Calculations on CoSr2N2 in I4/mmm with r2SCAN meta-GGA yield a G of 41.8 GPa, an elastic modulus of 106 GPa, a transverse contraction ratio of 0.27, a calculated density of 4.70 g/cm³, a bulk modulus −V(∂P/∂V) of 74.6 GPa and a universal anisotropy of 0.38.
Calculations on FeNi5Ir2 in Pbam with r2SCAN meta-GGA yield a DOS at the Fermi level (SOC included) of 0.94 per eV per atom and a cohesive energy with SOC of 5.06 eV/atom.
With r2SCAN meta-GGA, we obtain for La2Ir3ZnP4 in P-4m2 an average Bader charge of La of 1.59 e, an average Bader charge of Ir of -0.68 e, an average Bader charge of Zn of 0.53 e and an average Bader charge of P of -0.42 e.
Calculations on In2Mg2SrBa2 in R-3m with r2SCAN meta-GGA yield a spectral extent of optical hyperbolicity of 0.00 eV and an average imaginary part of the interband relative permittivity (800–2500 nm) of 32.
Calculations on BaFe2(PO4)2 in P1 with r2SCAN+U yield a distance to the convex hull of 0.0 meV atom⁻¹ and a calculated density of 4.51 g/cm³.
Calculations on K3NaHg2F9 in P-3m1 with r2SCAN meta-GGA yield a nearest-neighbour bond length d(Hg–F) of 2.17 Å, a nearest-neighbour bond length d(Na–F) of 2.19 Å and a nearest-neighbour bond length d(K–F) of 2.93 Å.
With r2SCAN meta-GGA, we obtain for PrSeF in P4/nmm an E_f of -3.23 eV/atom.
With r2SCAN meta-GGA, we obtain for TiPS in Immm a cell volume per atom of 15.4 A^3/atom.
Calculations on Al3Rh2Y in P6/mmm with r2SCAN meta-GGA yield a cell volume per atom of 17.0 A^3/atom.
Calculations on NaTl2NbSe4 in I-4 with r2SCAN+rVV10 yield a distance to the convex hull of 77 meV atom⁻¹, a crystal binding energy relative to isolated atoms of 3.69 eV/atom, a calculated density of 5.53 g/cm³ and a SOC-corrected formation energy of -0.724 eV/atom.
Calculations on ZnAuBa2 in Amm2 with r2SCAN meta-GGA yield an interband ε_2 at 3 eV of 4.8 and an interband ε_2 at 5 eV of 5.7.
Calculations on Y2MnS4 in Cmc21 with r2SCAN meta-GGA yield a C11 of 158 GPa, a C12 of 43.7 GPa, a C13 of 44.7 GPa, a C22 of 112 GPa, a C23 of 57.1 GPa and a C33 of 124 GPa.
Calculations on GeAsS in Pnna with r2SCAN+rVV10 yield a B/G ratio of 1.58, a longitudinal sound velocity of 3.58 km/s, a transverse sound velocity of 2.10 km/s, an average speed of sound of 2.32 km/s, a Debye temperature T_D of 239 K and a κ_min of 0.52 W/mK.
With r2SCAN+rVV10, we obtain for SnTe2Se6 in C2/m a B/G ratio of 1.82, a longitudinal sound velocity of 3.03 km/s, a transverse sound velocity of 1.70 km/s, an average speed of sound of 1.90 km/s, a Debye temperature T_D of 187 K and a κ_min of 0.39 W/mK.
With HSE06 hybrid DFT, we obtain for FeHfCl6 in C2/c a theoretical E_g (direct) of 3.62 eV and a theoretical E_g^SOC of 3.59 eV.
Calculations on Ag5Sb3 in Cmmm with r2SCAN meta-GGA yield an Ag 4d contribution to N(E_F) in states per eV per Ag atom of 0.049, a Sb 5s contribution to N(E_F) in states per eV per Sb atom of 0.057 and a Sb 5p contribution to N(E_F) in states per eV per Sb atom of 0.52.